DFT results

With DFT-r2SCAN, we obtain for the (151) surface of Mn3Al2B2 (Cmmm) a surface energy γ of 2.06 J m⁻². Calculations on the (110) surface of Sc2Mn3Al (C2) with DFT-r2SCAN yield a surface energy γ of 1.69 J m⁻². Calculations on MnCa2F6(103) surface (#136) with r2SCAN+U yield a surface energy γ of 0.62 J m⁻². With DFT-r2SCAN, we obtain for NiBa3Sb2O9(10-12) surface (#164) (remark: may be polar) a surface energy γ of 1.18 J m⁻².